Simulation summary

formula  space group  theory  mean nearest-neighbor separation [Å]  lattice parameter along the a axis [Å]  cell length b [Å]  cell parameter along the c axis [Å]  conventional-cell β [degrees]  mean distance between the germanium site and the 5 closest atoms [Å]
monoclinic AuGe2  C2/c  DFT-PBEsol  2.630  7.481  7.363  4.992  127.4  2.705